Calculated properties

Compound & Space group & Case & Theory & Result & lab value \\
\hline
Al₂SnSi₂O₈ & P-3, trigonal & - & HSE06 & calculated minimum direct band gap 5.01 eV & - \\
GaIrO₃ & R-3, rhombohedral & - & r2SCAN & calculated minimum direct band gap 1.80 eV & - \\
Sr₁₆CuCo₇Mo₈O₄₈ & P-1, triclinic & - & r2SCAN+U & bulk elastic modulus 146 GPa & - \\
Rb₃Al₁₁O₁₈ & P2₁/m, monoclinic & - & r2SCAN+rVV10 & bulk elastic modulus 104 GPa & - \\
PdH₂S₄ & C2/m, monoclinic & - & r2SCAN+rVV10 & calculated bandgap 0.59 eV & - \\
CaAgMo₂O₈ & C2, monoclinic & - & r2SCAN+U & maximum on-site magnetic moment 0.41 μB; magnetization 0.00 T; energy change from FM to the most stable non-FM ordering -9 meV per magnetic atom & - \\
Tl₄CaTe₃ & I4/mcm, tetragonal & - & r2SCAN+rVV10 & density 8.10 g/cc; energy relative to the most stable decomposition products 13 meV per atom; cohesion energy 3.12 eV atom⁻¹ & - \\
Ta & Im-3m & (110) surface & r2SCAN & electron work function 4.85 eV & work function 4.8 eV (bcc, single crystal, (110) face, thermionic emission) \\
WO₃ (tungsten(VI) oxide) & P-3, trigonal & - & r2SCAN & net spin moment 0.00 μ_B/atom & - \\
Rb₂NaGdH₆ & Fm-3m, cubic & - & an estimate of Ce³⁺'s light (r2SCAN+U ΔSCF and a learned potential's force constants) & predicted Stokes shift ΔS of the Ce³⁺ activator 0.22 eV; estimated bandwidth of each component of the Ce³⁺ emission doublet at room temperature 303 meV & - \\
Sr₄LaBiTe₄ & I4/m, tetragonal & - & r2SCAN+rVV10 & calculated bandgap 0.96 eV & - \\
Th₁₆Au₁₅In₁₆ & I-43m, cubic & - & r2SCAN & bulk elastic modulus 93 GPa & - \\
Sc₂W₃C₅ & R-3m, rhombohedral & - & r2SCAN & density 10.63 g/cc; energy relative to the most stable decomposition products 97 meV per atom; cohesion energy 7.32 eV atom⁻¹; density of states at the Fermi level 0.37 per eV per atom & - \\
Cs₂AgTaTe₄ & Fddd, orthorhombic & - & HSE06 & calculated bandgap 2.19 eV & - \\
BiAl5Si2Te4 & C2/m & - & a fit to the RPA's screening (on r2SCAN's bands) & inverse screening length μ 1.13 Å⁻¹ & - \\
Co9Ni2Si26 & P-3m1 & (0001) surface & the study of adsorption in HSE06+D4 (starting from r2SCAN's structures) & H adsorption energy (HSE06+D4) -0.67 eV; S adsorption energy (HSE06+D4) -0.49 eV; ΔE_H* − ΔE_S* at the HSE06-D4 level -0.18 eV & - \\